Calculated properties

According to r2SCAN, Cd3ZnS2Te2 in R3m has a volume of 28.5 A^3/atom.